{"formula": "hexagonal La2O3", "sg": "P-3m1", "case": "Co on La's site, net spin 5 μB at charge +3 and 6 μB at charge +2", "xc": "DD-r²SCAN", "remark": "the same atoms are lower as another defect; may be a broken-symmetry spin state; the spin is unsure; such values missed their lab check", "E_em for electron capture at q = +3 (vertical, if radiative) [eV]": 3.79}
{"formula": "sublimation In2(mmp)2(Me)4(s) → In2(mmp)2(Me)4(g)", "case": "P21/c molecular crystal with 2 formula units in the primitive unit cell", "xc": "rev-vdW-DF2", "remark": "this method missed its lab check on differences between like compounds; this functional's sublimation energies depend on the pseudopotentials", "enthalpy of sublimation at 298 K [kJ/mol]": 116.4}
{"formula": "TaBr5* → TaBr4* + Br* step on Al3Ta(110) with Al termination and 7.2 Br per nm² preadsorbed", "case": "in-plane cell area 1.4 nm²", "xc": "RPBE//rev-vdW-DF2", "remark": "the layer has a lower arrangement that the search missed; the surface itself rearranges; the layer rearranges into a higher form than its reference, and a lower one may exist; may include a further rebuilding of the surface; only an estimate, as no saddle converged", "E_TS relative to the gas-phase reactant [eV]": 1.68}
{"formula": "clean Nb(110) surface", "case": "etch step CF4(g) → CF (on 3 Nb) + 3 F (each on 3 Nb) (CF4 breaking its C-F bond), surface area of 1.23 nm² per cell", "xc": "r²SCAN+rVV10", "F-C separation at the saddle point (bond broken in the reaction) [Å]": 1.75, "lower limit of the imaginary vibrational frequency at the transition state [cm^-1]": 643}